DFT results

- MgSeO3 [Pnma, no. 62], S(O) (site 2 of 2), sublattice concentration 1/24: DFT (r2SCAN) lattice parameter a 6.019 Å, lattice constant b 7.716 Å, c lattice constant 5.058 Å, average nearest-neighbor distance at the doped site 2.136 Å, change in cell volume per atom 3.888 %
- ordered HgS0.4Te0.6 [I-4m2, no. 119]: DFT (r2SCAN) lattice parameter a 4.477 Å, c lattice constant 31.45 Å
- SrNi2ZnF8 [Cmmm, no. 65], S(F) (next to 2 Ni and 1 Zn), sublattice concentration 1/32: hybrid DFT (HSE06) lattice parameter a 6.844 Å, lattice constant b 7.188 Å, c lattice constant 6.592 Å, average distance from the dopant site to its 3 nearest neighbors 2.335 Å, change in cell volume per atom 2.123 %
- MgSc6SnN8 [P-42m], S substituting for N (next to 1 Mg and 3 Sc), 1 in 16: DFT (r2SCAN) lattice parameter a 4.943 Å, c lattice constant 9.753 Å, average distance from the dopant site to its 4 nearest neighbors 2.428 Å, change in cell volume per atom 3.412 %
- Ca2Pt3InAl4 [P-4m2]: DFT (r2SCAN) lattice parameter a 4.233 Å, c lattice constant 10.91 Å
- stannite Cu2ZnSiTe4 [I-42m], Be substituting for Si, 1 in 5: DFT (r2SCAN) lattice parameter a 5.959 Å, c lattice constant 11.83 Å, average distance from the dopant site to its 4 nearest neighbors 2.458 Å, change in cell volume per atom -1.163 %
- TiTa3O6 [R-3, no. 148], S(O) (4-fold site), sublattice concentration 1/24: DFT (r2SCAN) lattice parameter a 7.970 Å, c lattice constant 14.55 Å, average distance from the dopant site to its 4 nearest neighbors 2.451 Å, change in cell volume per atom 1.743 %
- GaAlNP [Cm, no. 8]: DFT (r2SCAN) lattice parameter a 13.12 Å, lattice constant b 3.494 Å, c lattice constant 8.229 Å
- Ir4Cu3O12 [Im-3, no. 204], Fe(Ir), sublattice concentration 1/8: DFT (r2SCAN) lattice parameter a 7.348 Å, average distance from the dopant site to its 6 nearest neighbors 1.987 Å, change in cell volume per atom -0.495 %
- BaCdBiF, (100)-oriented film, thickness ≈ 9 Å, indices referred to the ordered cell: DFT-PBEsol lattice parameter a 4.630 Å, lattice constant b 9.645 Å, mean NN distance 2.714 Å, vertical distance between the top and bottom atoms 7.426 Å
- HfZrAl4 [F-43m], W substituting for Zr, 1 in 4: DFT (r2SCAN) lattice parameter a 7.406 Å, average distance from the dopant site to its 16 nearest neighbors 3.078 Å, change in cell volume per atom -2.435 %
- Rh7Co [Fm-3m, no. 225]: DFT (r2SCAN) (remark: not the ground state) lattice parameter a 7.561 Å